Pt7PdSi4 [I-42m] by MACE-MPA-0 (machine-learned potential) (remark: doubtful) => Pt2Si–Pd2Si mixing energy (I4/mmm endmembers as reference) -5.312 meV per atom